Relaxed structures from a DFT study of an O vacancy near the interface of amorphous SiO2 on β-Ga2O3(-201)

They can include metastable forms and reference structures, such as a clean host or a free molecule. Learned potentials proposed many of the starting structures, and made any amorphous part.

A periodic cell (Ga60O155Si33, charge -1, net moment 1 μB), relaxed in r2SCAN:
248
Lattice="10.5862 0 0 0.3246 10.5813 0 0 0 27.0751" pbc="T T T"
Ga 4.051 6.863 0.267
Ga 8.027 0.597 0.489
Ga 10.322 2.829 0.685
Ga 1.776 4.761 0.726
O 5.809 7.265 0.718
O 3.525 5.187 0.815
O 9.831 1.045 0.862
O 8.966 6.31 0.945
Ga 6.294 8.947 0.993
O 1.482 3.011 1.13
O 8.015 9.424 1.092
O 2.144 0.32 1.215
O 0.292 8.88 1.302
O 6.329 4.506 1.404
O 3.065 8.047 1.37
O 6.99 1.708 1.465
O 4.152 2.433 1.514
O 5.153 10.203 1.503
O 9.157 3.783 1.633
O 0.865 5.982 1.742
Ga 4.601 4.161 2.228
Ga 6.7 6.167 2.159
Ga 0.427 10.578 2.344
Ga 5.359 1.287 2.368
Ga 2.501 2.116 2.436
Ga 7.48 3.327 2.362
Ga 1.464 7.619 2.373
Ga 3.568 9.655 2.433
Ga 9.699 5.487 2.513
Ga 8.449 8.48 2.873
O 0.772 1.52 3.302
O 5.124 5.797 3.265
O 2.99 3.744 3.398
O 7.962 5.212 3.445
O 1.725 9.342 3.366
O 9.47 10.078 3.375
O 3.484 0.784 3.482
O 5.798 2.993 3.484
O 9.879 7.295 3.466
O 6.28 0.282 3.738
O 8.531 2.342 3.739
O 4.643 8.619 3.663
O 0.147 4.428 3.769
O 2.343 6.63 3.779
Ga 7.993 0.687 4.223
Ga 10.257 2.716 4.199
Ga 1.863 4.904 4.218
Ga 4.1 6.952 4.211
Ga 6.367 9.072 4.247
Ga 1.558 9.427 5.247
Ga 3.443 0.944 5.321
Ga 5.611 3.097 5.292
Ga 7.789 5.208 5.283
Ga 9.954 7.295 5.328
O 7.285 3.564 5.936
O 9.46 5.637 5.944
O 1.043 7.775 5.878
O 3.23 9.856 5.87
O 5.09 1.455 5.952
O 6.619 6.415 6.037
O 0.079 0.039 6.052
O 7.898 0.729 6.108
O 2.28 2.153 6.094
O 10.119 2.819 6.094
O 4.453 4.282 6.087
O 1.703 4.942 6.101
O 3.886 7.051 6.082
O 8.792 8.495 6.101
O 6.027 9.207 6.12
Ga 6.114 0.361 7.146
Ga 0.724 1.569 7.086
Ga 8.32 2.463 7.103
Ga 2.915 3.686 7.107
Ga 10.531 4.545 7.117
Ga 5.079 5.81 7.087
Ga 2.115 6.677 7.078
Ga 7.216 7.94 7.105
Ga 4.276 8.816 7.102
Ga 9.418 10.049 7.072
O 9.525 1.226 8.109
O 3.296 5.433 8.12
O 0.561 6.09 8.144
O 5.468 7.552 8.102
O 2.72 8.208 8.116
O 7.637 9.689 8.121
O 6.802 1.878 8.23
O 1.128 3.329 8.169
O 8.981 3.941 8.218
O 4.874 10.363 8.162
O 6.101 4.74 8.346
O 8.249 6.834 8.338
O 10.436 8.976 8.309
O 1.716 0.51 8.354
O 3.923 2.644 8.404
Ga 9.954 7.288 8.826
Ga 7.79 5.152 8.908
Ga 1.553 9.399 8.867
Ga 3.397 0.965 8.982
Ga 5.611 3.077 8.975
Ga 9.351 1.361 9.935
Ga 0.962 3.438 10.034
Ga 3.134 5.544 9.963
Ga 5.275 7.694 9.951
Ga 7.427 9.846 9.967
O 4.818 5.998 10.491
O 6.985 8.122 10.451
O 9.146 10.281 10.456
O 0.411 1.795 10.612
O 2.631 3.908 10.635
O 9.829 7.32 10.694
O 4.195 8.937 10.7
O 1.335 9.444 10.711
O 3.158 1.167 10.805
O 5.602 3.251 10.844
O 7.661 5.207 10.796
O 2.039 6.788 10.768
O 5.98 0.383 10.856
O 10.367 4.587 10.942
O 8.316 2.308 11.275
Ga 7.992 7.046 11.606
Ga 10.232 9.183 11.609
Ga 0.508 6.192 11.684
Ga 2.704 8.386 11.749
Ga 5.744 4.942 11.796
Ga 1.499 0.708 11.908
Ga 6.421 1.865 12.002
Ga 3.558 2.812 12.007
Ga 8.78 4.147 11.987
Ga 4.675 10.467 11.969
O 8.674 8.645 12.495
O 10.398 0.171 12.668
O 6.383 6.475 12.651
O 2.951 10.017 12.709
O 4.762 1.602 12.817
O 0.706 7.858 12.835
Ga 9.132 1.413 12.906
O 1.943 2.317 12.941
O 4.214 4.428 12.852
O 1.419 5.173 13.028
O 8.97 5.948 12.957
O 3.654 7.3 13.013
O 6.974 3.68 13.181
O 5.703 9.389 13.21
O 7.492 0.756 13.361
O 9.686 3.108 13.358
Ga 7.488 9.521 13.541
Ga 3.103 5.692 13.576
Ga 0.846 3.544 13.73
Ga 5.392 7.644 13.717
Si 8.4 6.574 14.423
Si 0.551 7.876 14.463
O 7.381 7.856 14.547
Si 6.976 3.863 14.831
O 0.86 9.376 14.944
O 1.663 6.87 15.079
O 9.773 7.214 15.054
O 7.778 5.254 15.173
O 4.818 7.226 15.397
O 7.646 2.549 15.531
O 5.486 3.953 15.508
O 0.73 4.188 15.451
O 9.219 0.358 15.618
O 3.133 5.143 15.646
Si 1.498 5.494 15.947
Si 0.456 10.429 16.087
O 1.1 1.145 16.289
Si 8.073 1.249 16.38
O 3.204 2.769 16.417
Si 4.154 4.071 16.393
Si 4.821 8.025 16.753
O 3.875 9.369 16.832
O 6.811 0.349 16.879
O 6.343 8.475 17.157
Si 2.074 2.002 17.287
O 0.952 5.925 17.383
O 0.488 9.543 17.43
O 8.874 1.682 17.71
O 4.442 4.546 17.924
O 4.199 7.128 17.976
Si 6.714 9.796 17.997
O 8.06 4.114 18.128
O 2.959 1.043 18.217
O 1.254 2.954 18.321
Si 3.771 10.104 18.286
O 9.105 6.405 18.649
O 6.431 6.11 18.748
Si 10.727 6.261 18.742
Si 8.405 2.709 18.844
Si 4.828 5.889 18.783
O 5.326 10.14 18.823
Si 0.965 9.197 18.935
Si 7.857 5.444 19.035
O 7.964 9.536 19.007
O 2.558 9.414 19.139
O 0.694 7.654 19.298
O 7.028 2.188 19.536
Si 0.576 3.441 19.723
O 0.487 5.055 19.745
O 9.666 2.827 19.845
O 10.529 10.102 19.826
O 4.268 5.876 20.301
Si 8.979 9.804 20.255
O 7.839 4.948 20.571
Si 6.908 1.55 21.035
O 8.083 0.462 21.095
O 1.365 3.044 21.052
O 5.457 0.881 21.269
O 9.064 8.578 21.307
O 3.276 10.29 21.698
Si 4.359 5.563 21.909
Si 7.264 4.341 21.963
O 7.309 2.726 22.058
O 5.693 4.675 22.115
Si 4.102 0.811 22.156
O 3.511 2.295 22.179
Si 2.293 3.324 22.345
O 2.99 4.787 22.323
O 0.847 8.803 22.515
Si 9.787 8.682 22.768
Si 2.138 9.771 22.807
O 4.536 6.847 22.878
O 8.248 4.941 23.072
O 1.188 0.576 23.314
O 9.269 7.364 23.545
O 9.265 10.022 23.534
O 4.522 0.483 23.68
O 1.426 3.079 23.715
O 3.06 9.134 23.966
Si 8.267 6.194 24.094
O 6.72 6.564 24.303
Si 0.941 1.695 24.436
Si 5.212 7.137 24.362
O 5.542 8.725 24.585
Si 4.391 9.833 24.61
O 9.968 1.523 24.856
Si 8.995 0.184 24.982
O 8.838 5.689 25.484
O 4.214 6.674 25.523
O 7.683 0.688 25.752
O 1.783 1.429 25.803
O 9.839 9.57 25.96
O 4.094 10.352 26.109
O 0.284 7.179 26.331
O 1.743 9.415 26.256
Si 2.283 0.133 26.675
O 0.208 4.566 26.689
Si 9.841 5.946 26.708
Si 0.371 8.737 26.748

A periodic cell (Ga60O155Si33), relaxed in r2SCAN:
248
Lattice="10.5862 0 0 0.3246 10.5813 0 0 0 27.0751" pbc="T T T"
Ga 8.045 0.549 0.426
Ga 4.089 6.847 0.352
Ga 10.28 2.88 0.668
Ga 1.737 4.789 0.722
O 9.802 1.094 0.868
O 3.501 5.176 0.852
O 8.847 6.36 1.014
O 5.873 7.219 0.961
O 1.442 3.042 1.131
Ga 6.324 8.941 1.105
O 8.058 9.368 1.086
O 2.083 0.324 1.227
O 10.839 8.911 1.325
O 6.95 1.59 1.431
O 6.289 4.373 1.373
O 3.058 8.029 1.393
O 4.116 2.381 1.494
O 5.117 10.162 1.485
O 9.09 3.815 1.635
O 0.808 6.02 1.704
Ga 4.541 4.083 2.23
Ga 6.64 5.971 2.165
Ga 0.154 0.044 2.307
Ga 7.452 3.178 2.28
Ga 5.31 1.23 2.382
Ga 2.468 2.094 2.416
Ga 1.427 7.619 2.415
Ga 9.681 5.505 2.526
Ga 3.551 9.616 2.458
Ga 8.632 8.598 2.858
O 0.782 1.537 3.311
O 5.11 5.702 3.284
O 2.972 3.697 3.407
O 7.937 5.448 3.435
O 1.742 9.339 3.371
O 9.529 10.162 3.392
O 3.503 0.754 3.468
O 5.792 2.917 3.463
O 9.974 7.349 3.454
O 4.678 8.543 3.629
O 6.33 0.18 3.689
O 8.518 2.359 3.708
O 10.719 4.43 3.738
O 2.352 6.579 3.749
Ga 7.988 0.714 4.238
Ga 10.247 2.72 4.2
Ga 1.855 4.872 4.228
Ga 4.098 6.899 4.216
Ga 6.391 8.989 4.216
Ga 3.447 0.943 5.319
Ga 5.609 3.104 5.279
Ga 7.772 5.249 5.285
Ga 9.967 7.308 5.338
Ga 1.562 9.435 5.26
O 3.252 9.842 5.836
O 5.113 1.441 5.901
O 7.296 3.579 5.877
O 9.465 5.639 5.896
O 1.063 7.769 5.858
O 0.079 0.048 6.045
O 6.594 6.44 6.017
O 8.777 8.521 6.041
O 7.9 0.747 6.098
O 2.28 2.15 6.081
O 10.113 2.823 6.078
O 4.449 4.283 6.067
O 1.695 4.932 6.094
O 3.881 7.039 6.071
O 6.058 9.189 6.066
Ga 6.118 0.37 7.13
Ga 0.723 1.574 7.093
Ga 8.315 2.483 7.1
Ga 2.914 3.68 7.109
Ga 10.526 4.55 7.112
Ga 5.07 5.811 7.093
Ga 2.115 6.676 7.082
Ga 7.216 7.951 7.105
Ga 4.277 8.81 7.09
Ga 9.418 10.059 7.072
O 9.521 1.237 8.102
O 3.295 5.429 8.113
O 0.553 6.095 8.12
O 5.466 7.562 8.089
O 2.72 8.212 8.097
O 7.639 9.695 8.098
O 4.879 10.365 8.117
O 6.794 1.895 8.195
O 1.124 3.327 8.158
O 8.972 3.963 8.187
O 1.728 0.5 8.331
O 6.111 4.738 8.318
O 8.262 6.833 8.296
O 10.443 8.965 8.273
O 3.934 2.632 8.38
Ga 9.957 7.29 8.833
Ga 7.788 5.167 8.911
Ga 1.553 9.397 8.864
Ga 3.405 0.957 8.977
Ga 5.61 3.084 8.976
Ga 9.357 1.358 9.94
Ga 0.968 3.437 10.036
Ga 3.139 5.543 9.969
Ga 5.276 7.693 9.951
Ga 7.435 9.841 9.962
O 6.998 8.111 10.415
O 9.159 10.266 10.422
O 4.831 5.989 10.469
O 0.426 1.787 10.591
O 2.644 3.898 10.615
O 9.829 7.319 10.688
O 4.192 8.94 10.679
O 1.334 9.44 10.7
O 5.982 0.388 10.829
O 3.165 1.163 10.792
O 5.612 3.257 10.834
O 7.667 5.213 10.787
O 2.035 6.789 10.751
O 10.368 4.588 10.929
O 8.322 2.306 11.269
Ga 7.987 7.051 11.608
Ga 10.233 9.184 11.609
Ga 0.51 6.192 11.685
Ga 2.706 8.385 11.743
Ga 5.742 4.942 11.805
Ga 1.502 0.711 11.904
Ga 6.429 1.863 11.99
Ga 3.558 2.817 12.011
Ga 8.782 4.15 11.986
Ga 4.676 10.47 11.96
O 8.663 8.656 12.475
O 6.379 6.488 12.634
O 10.396 0.177 12.652
O 2.953 10.017 12.697
O 4.768 1.604 12.801
O 4.207 4.436 12.847
O 0.706 7.865 12.828
Ga 9.134 1.417 12.928
O 1.942 2.32 12.929
O 1.429 5.17 13.014
O 8.972 5.954 12.95
O 3.659 7.298 12.998
O 6.973 3.693 13.174
O 5.707 9.388 13.188
O 7.489 0.757 13.348
O 9.692 3.113 13.352
Ga 7.487 9.523 13.543
Ga 3.102 5.701 13.598
Ga 0.852 3.549 13.732
Ga 5.391 7.65 13.718
Si 8.408 6.579 14.423
Si 0.557 7.885 14.461
O 7.383 7.858 14.537
Si 6.976 3.871 14.83
O 0.867 9.384 14.943
O 9.777 7.225 15.047
O 1.667 6.867 15.063
O 7.785 5.259 15.167
O 0.736 4.194 15.447
O 4.814 7.238 15.395
O 7.644 2.551 15.518
O 5.489 3.972 15.512
O 9.231 0.38 15.603
O 3.137 5.156 15.656
Si 1.499 5.5 15.951
Si 0.465 10.443 16.086
O 1.114 1.155 16.282
Si 8.081 1.259 16.376
O 3.214 2.784 16.425
Si 4.163 4.087 16.41
Si 4.824 8.031 16.758
O 3.876 9.374 16.833
O 6.828 0.35 16.879
O 6.348 8.48 17.153
Si 2.083 2.011 17.289
O 0.939 5.94 17.376
O 0.486 9.563 17.433
O 8.884 1.706 17.699
O 4.45 4.564 17.941
O 4.206 7.138 17.985
Si 6.72 9.8 17.997
O 2.969 1.052 18.217
O 8.042 4.125 18.153
O 1.258 2.96 18.32
Si 3.776 10.112 18.287
Si 10.728 6.271 18.747
O 9.105 6.41 18.671
Si 8.408 2.715 18.846
Si 4.83 5.907 18.808
O 6.433 6.129 18.787
O 5.331 10.145 18.82
Si 0.967 9.21 18.936
O 7.966 9.539 19.015
Si 7.856 5.454 19.065
O 2.559 9.428 19.142
O 0.7 7.665 19.294
O 7.041 2.169 19.539
Si 0.579 3.449 19.721
O 0.5 5.063 19.743
O 9.669 2.837 19.846
O 10.528 10.105 19.836
O 4.271 5.903 20.331
Si 8.979 9.799 20.264
O 7.846 4.96 20.605
Si 6.91 1.541 21.039
O 8.079 0.446 21.123
O 1.362 3.05 21.055
O 5.457 0.874 21.272
O 9.074 8.557 21.305
O 3.282 10.287 21.712
Si 4.354 5.581 21.939
Si 7.26 4.341 21.986
O 7.288 2.725 22.063
Si 4.105 0.816 22.158
O 3.509 2.298 22.176
O 5.697 4.71 22.154
Si 2.293 3.329 22.341
O 2.988 4.791 22.34
O 0.867 8.784 22.512
Si 9.811 8.645 22.755
Si 2.142 9.768 22.81
O 4.49 6.851 22.947
O 8.245 4.908 23.12
O 1.167 0.566 23.315
O 9.33 7.317 23.545
O 9.271 9.97 23.538
O 4.521 0.503 23.688
O 1.423 3.077 23.715
O 3.053 9.156 23.994
Si 8.272 6.197 24.09
O 6.743 6.649 24.231
Si 0.899 1.7 24.411
Si 5.229 7.171 24.389
Si 4.377 9.873 24.631
O 5.523 8.76 24.651
O 9.91 1.554 24.788
Si 8.973 0.199 24.938
O 8.73 5.733 25.544
O 4.342 6.676 25.634
O 7.647 0.672 25.713
O 1.675 1.42 25.82
O 9.85 9.662 25.998
O 4.053 10.423 26.118
O 1.747 9.375 26.295
O 10.758 7.214 26.366
Si 2.234 0.141 26.674
O 10.703 4.607 26.725
Si 9.735 5.988 26.759
Si 0.341 8.763 26.766

A periodic cell (Ga60O155Si33, charge +1, net moment 1 μB), relaxed in r2SCAN:
248
Lattice="10.5862 0 0 0.3246 10.5813 0 0 0 27.0751" pbc="T T T"
Ga 8.012 0.493 0.322
Ga 4.207 6.811 0.356
Ga 10.261 2.878 0.611
Ga 1.805 4.747 0.677
O 9.785 1.089 0.844
O 3.563 5.137 0.895
O 8.015 9.343 0.948
O 9.056 6.506 1.01
O 1.409 3.033 1.149
O 5.876 7.219 1.144
O 2.099 0.337 1.215
O 10.809 8.878 1.221
O 6.942 1.576 1.322
O 3.03 7.945 1.335
O 6.297 4.339 1.447
O 5.114 10.082 1.45
O 4.06 2.339 1.468
O 9.072 3.827 1.594
O 0.886 5.93 1.71
Ga 6.436 8.874 1.817
Ga 9.14 8.372 2.14
Ga 5.319 1.18 2.182
Ga 0.151 0.048 2.267
Ga 7.471 3.097 2.275
Ga 4.551 4.025 2.253
Ga 6.597 5.94 2.281
Ga 3.504 9.535 2.285
Ga 2.436 2.071 2.385
Ga 9.736 5.427 2.527
Ga 1.53 7.479 2.475
O 1.754 9.276 3.303
O 9.576 9.966 3.258
O 0.847 1.456 3.354
O 5.79 2.753 3.423
O 7.985 5.449 3.44
O 5.138 5.566 3.443
O 10.099 7.254 3.392
O 3.001 3.57 3.472
O 6.733 10.453 3.47
O 3.646 0.585 3.571
O 8.547 2.14 3.615
O 4.66 8.494 3.561
O 0.156 4.319 3.728
O 2.437 6.47 3.78
Ga 8.034 0.447 4.167
Ga 10.218 2.628 4.206
Ga 1.87 4.782 4.254
Ga 4.168 6.855 4.287
Ga 5.349 9.897 4.545
Ga 5.549 3.057 5.226
Ga 1.531 9.437 5.204
Ga 7.726 5.258 5.284
Ga 9.905 7.34 5.264
Ga 3.225 1.083 5.352
O 5.046 1.296 5.761
O 7.243 3.555 5.784
O 1.017 7.781 5.801
O 3.255 9.867 5.784
O 9.43 5.66 5.854
O 0.039 0.053 6
O 7.836 0.7 6.021
O 6.525 6.434 6.014
O 8.694 8.524 5.98
O 2.121 2.248 6.093
O 10.026 2.817 6.066
O 4.404 4.221 6.083
O 1.645 4.945 6.103
O 3.839 7.053 6.106
O 5.89 9.26 6.164
Ga 8.243 2.48 7.034
Ga 9.345 10.048 7.032
Ga 0.596 1.594 7.135
Ga 10.45 4.578 7.105
Ga 5.016 5.802 7.111
Ga 2.043 6.694 7.062
Ga 7.157 7.945 7.058
Ga 6.033 0.366 7.22
Ga 2.834 3.732 7.167
Ga 4.202 8.825 7.214
O 9.43 1.236 8.084
O 6.703 1.92 8.116
O 8.885 3.972 8.13
O 3.241 5.444 8.122
O 0.491 6.117 8.099
O 5.418 7.564 8.112
O 2.622 8.235 8.086
O 7.577 9.686 8.089
O 1.04 3.348 8.17
O 10.373 8.969 8.229
O 4.782 10.403 8.184
O 1.661 0.508 8.295
O 3.876 2.623 8.349
O 6.063 4.734 8.306
O 8.208 6.834 8.263
Ga 9.891 7.301 8.827
Ga 7.736 5.177 8.912
Ga 1.458 9.42 8.866
Ga 3.303 0.991 9.018
Ga 5.543 3.097 8.977
Ga 9.307 1.36 9.948
Ga 3.091 5.546 9.993
Ga 5.246 7.674 9.987
Ga 7.405 9.818 9.975
Ga 0.911 3.449 10.059
O 6.971 8.091 10.405
O 9.132 10.254 10.39
O 4.794 5.965 10.467
O 0.388 1.779 10.564
O 2.607 3.885 10.601
O 1.982 6.795 10.744
O 9.786 7.327 10.678
O 4.15 8.932 10.678
O 1.286 9.448 10.693
O 5.946 0.383 10.808
O 3.101 1.173 10.816
O 5.581 3.25 10.824
O 7.629 5.215 10.781
O 10.313 4.597 10.926
O 8.28 2.302 11.27
Ga 7.951 7.051 11.62
Ga 10.191 9.189 11.611
Ga 0.458 6.199 11.695
Ga 2.66 8.383 11.746
Ga 5.706 4.932 11.822
Ga 1.453 0.718 11.925
Ga 6.394 1.85 11.976
Ga 3.509 2.82 12.038
Ga 8.732 4.15 11.994
Ga 4.635 10.463 11.966
O 8.615 8.673 12.46
O 10.346 0.186 12.644
O 6.339 6.493 12.624
O 2.909 10.015 12.694
O 4.733 1.6 12.789
O 4.163 4.437 12.848
O 0.675 7.881 12.819
O 1.89 2.325 12.938
O 8.952 5.97 12.946
Ga 9.094 1.421 12.974
O 1.397 5.168 12.998
O 3.628 7.292 12.984
O 6.949 3.716 13.164
O 5.674 9.385 13.177
O 7.442 0.759 13.346
O 9.657 3.122 13.352
Ga 3.062 5.71 13.617
Ga 7.45 9.526 13.556
Ga 5.354 7.65 13.718
Ga 0.812 3.564 13.75
Si 8.398 6.596 14.429
Si 0.545 7.907 14.458
O 7.359 7.862 14.529
Si 6.966 3.891 14.829
O 0.868 9.403 14.93
O 1.649 6.87 15.038
O 9.762 7.255 15.042
O 7.785 5.271 15.163
O 4.791 7.248 15.396
O 7.638 2.567 15.5
O 5.481 4.004 15.5
O 0.712 4.218 15.456
O 9.248 0.419 15.574
O 3.122 5.173 15.652
Si 1.486 5.519 15.958
Si 0.476 10.467 16.078
O 1.129 1.175 16.272
Si 8.094 1.284 16.368
O 3.223 2.804 16.402
Si 4.161 4.113 16.409
Si 4.825 8.049 16.757
O 3.88 9.393 16.826
O 6.851 0.364 16.864
O 6.356 8.498 17.125
Si 2.102 2.031 17.279
O 0.939 5.981 17.375
O 0.495 9.582 17.419
O 8.914 1.737 17.675
O 4.45 4.591 17.936
O 4.224 7.162 17.995
Si 6.736 9.811 17.979
O 2.997 1.081 18.204
O 8.102 4.162 18.15
O 1.286 2.995 18.303
Si 3.793 10.138 18.278
O 9.123 6.456 18.687
Si 8.455 2.745 18.834
Si 4.852 5.927 18.811
O 6.455 6.136 18.773
Si 10.743 6.306 18.759
O 5.351 10.16 18.804
Si 0.982 9.242 18.927
O 7.985 9.543 18.988
Si 7.885 5.482 19.069
O 2.572 9.467 19.135
O 0.728 7.697 19.297
O 7.084 2.206 19.518
Si 0.617 3.476 19.711
O 0.523 5.089 19.741
O 9.714 2.849 19.84
O 10.538 10.142 19.816
Si 8.993 9.811 20.238
O 4.315 5.924 20.342
O 7.875 4.991 20.61
Si 6.936 1.573 21.012
O 1.424 3.075 21.032
O 8.072 0.445 21.101
O 5.464 0.943 21.215
O 9.117 8.557 21.265
O 3.315 10.328 21.701
O 7.331 2.743 22.049
Si 7.3 4.36 21.991
Si 4.398 5.606 21.95
Si 4.148 0.846 22.144
O 3.535 2.318 22.239
O 5.739 4.731 22.172
Si 2.329 3.364 22.335
O 3.026 4.821 22.343
O 0.921 8.811 22.487
Si 9.865 8.654 22.705
Si 2.189 9.8 22.799
O 4.53 6.869 22.97
O 8.29 4.92 23.131
O 1.211 0.589 23.334
O 9.397 7.334 23.522
O 9.316 9.992 23.459
O 4.631 0.478 23.641
O 1.428 3.127 23.697
O 3.096 9.198 23.993
Si 8.327 6.229 24.073
O 6.808 6.699 24.21
Si 0.906 1.752 24.383
Si 5.283 7.178 24.405
Si 4.431 9.907 24.624
O 9.915 1.595 24.735
O 5.527 8.757 24.718
Si 9.008 0.218 24.851
O 7.678 0.671 25.619
O 8.782 5.795 25.55
O 4.438 6.599 25.652
O 1.631 1.499 25.839
O 9.926 9.67 25.896
O 4.079 10.57 26.067
O 0.319 7.21 26.276
O 1.829 9.422 26.297
Si 2.267 0.227 26.631
Si 0.421 8.771 26.645
O 0.166 4.606 26.694
Si 9.852 6.027 26.704
